Computed values

Compound	Symmetry	System	Method	Remark	Result
BaAlSi	P-6m2	-1% (0001) biaxial strain	PET-OMAD-S (machine-learned potential)	-	atomic volume 27 Å³ per atom
ordered Hf0.5Zr0.5O2	P-4m2	+0.8% (110) biaxial strain	DFT (PBEsol)	without LO-TO splitting	highest optical phonon frequency at Γ 651 1/cm
Y3Sc2InN6	P2/m	uniaxial strain ε = +0.75% along [100]	DFT (PBEsol)	-	lattice parameter a 5.788 angstrom; cell parameter along the b axis 3.328 angstrom; c-axis lattice parameter 8.139 angstrom; mass per unit volume 5.885 g/cm³; average nearest-neighbor distance 2.322 angstrom; smallest first-neighbour distance of scandium 2.293 angstrom
delafossite YCuO2	R-3m	pressure: 1.5 GPa	AM05	-	atomic volume 15 Å³ per atom
Ba3WO6	Fm-3m	-	PET-MAD-S 1.6 (machine-learned potential)	-	atomic volume 17 Å³ per atom
ordered Ge0.25Si0.75O2	P3	-	r2SCAN meta-GGA	-	average electron effective mass 0.61 m₀
Ba2ZrTiO6	Pmm2	-1.5% (001) biaxial strain	DFT (PBE)	-	maximum distance from O to its first-shell neighbors 2.212 angstrom; strain perpendicular to the (001) plane 1.508 %
FeIr2In7	Fmm2	-	DFT (PBE)	-	largest atomic spin magnetic moment 2.320 Bohr magnetons
Ba3HfTi2O9	P4mm	-	vdW-DF	doubtful: it includes the strain energy of another functional's geometry	heat of formation -3.5 eV/atom
Al3NP2	P3m1	at the lattice parameters of Ga3NP2	PET-OMat-S (machine-learned potential)	-	elastic modulus C44 43.15 GPa; ν_VRH 0.281; longitudinal wave velocity of the polycrystalline aggregate 7.590 km/s; aggregate shear-wave velocity V_S 4.192 km/s; elastic Debye temperature θ_D 533.1 K
TiW2N3	I4/mmm	-	DFT (PBE)	-	heat of formation -0.5 eV/atom
LaNi2P2	I4/mmm	-	SCAN	doubtful: it relaxed to a cell whose proportions differ from the given one's by over 8%	average DOS within approximately ±0.2 eV of the Fermi level 0.578 states/eV per atom
Ba2Pd4PBi3	P4mm	-	PW91	doubtful: it includes the strain energy of another functional's geometry	heat of formation -0.6 eV/atom
ReRu4Ir3	P3m1	-3% (11-20) biaxial strain	DFT (PBEsol)	-	atomic volume 13 Å³ per atom
Ag2AlInTe4	I-4	-0.8% (001) biaxial strain	HSE06@PBE	-	calculated E_g 1.4 eV
HfW4C5	R-3m	-	PET-OMat-S (machine-learned potential)	-	elastic modulus C44 199.7 GPa
Ti2TaNbO8	Pm	+2.4% (100) biaxial strain	DFT (PBE)	doubtful	average DOS within approximately ±0.4 eV of the Fermi level 0.511 states/eV per atom
InAl5N6	P3m1	shear strain of +5.4% between the [0001] and [11-20] directions	DFT (PBEsol)	-	orientationally averaged effective hole mass (harmonic average) 0.859 m₀; strain-induced change in total energy 8.770 meV atom⁻¹; σ_shear 4.608 GPa
ordered Mg0.2Hg0.8S	I-4	uniaxial strain ε = -1.5% along [110]	r2SCAN meta-GGA	-	c-axis lattice parameter 5.932 angstrom; mass per unit volume 6.480 g/cm³; average nearest-neighbor distance 2.505 angstrom; smallest first-neighbour distance of sulfur 2.445 angstrom; maximum distance from S to its first-shell neighbors 2.577 angstrom; mean lateral strain ε_lat 0.604 %
Sn2Ge2Se3Te	Pm	-	rev-vdW-DF2	-	lattice parameter a 4.638 angstrom; cell parameter along the b axis 4.086 angstrom; c-axis lattice parameter 11.30 angstrom; mass per unit volume 5.793 g/cm³; average nearest-neighbor distance 2.716 angstrom; conventional unit-cell parameter β 90.34 deg
ordered Zr0.25Hf0.75Si	Cmc21	Cmc21-ordered, unlike-pair fraction 50%	DFT-LDA	-	average DOS within approximately ±0.4 eV of the Fermi level 0.285 states/eV per atom
GeSb2Se2Te2	-	2D sheet, +2% in-plane uniaxial strain perpendicular to the shortest lattice vector, other dimensions fixed	rVV10	-	calculated smallest direct gap 0.418 eV
ordered Ta0.5Nb0.5Co2	P-6m2	+1.6% (0001) biaxial strain	DFT (PBE)	-	lattice parameter a 4.843 angstrom; c-axis lattice parameter 7.638 angstrom; mass per unit volume 10.91 g/cm³; average nearest-neighbor distance 2.505 angstrom; smallest first-neighbour distance of tantalum 2.750 angstrom; maximum distance from Ta to its first-shell neighbors 2.955 angstrom
ordered W0.5Mo0.5S2	P-6m2	-	DFT-LDA	-	bulk elastic modulus 69 GPa